First-principles data

compound  space group  method  shear modulus [GPa]  Young's modulus [GPa]
Ti5N6  C2/m  r²SCAN  171  420